First-principles data

Crystal & Space group & System & Functional & Remark & Result \\
\hline
Ni$_2$Si & Pnma & Co$_2$Si-type cell with c > a > b, [100] shear loading on (010), otherwise stress-free & r2SCAN meta-GGA & - & true shear stress (at 13.1% shear strain) 6.95 GPa; true shear stress (at 14% shear strain) 6.79 GPa; true shear stress (at 15.8% shear strain) 6.73 GPa; true shear stress (at 17.5% shear strain) 6.34 GPa \\
cubic diamond (C) & - & lanthanum substitutional (La$_{C}$), net charge +1 e & PBEsol (partly with r2SCAN force constants) + T-matrix & not checked against measurements; from a small supercell, whose images affect the defect strongly & lowest resonant phonon-scattering frequency (sharp or broad, from the scattering phase shifts) 5.1 THz \\